## one C atom on free-standing graphene with a six-atom hole (one ring) whose 6 rim atoms are replaced by N
r2SCAN+rVV10 results
remark: barely checked against measurements
energy relative to an adatom on the pristine sheet, at its deepest site: -3.05 eV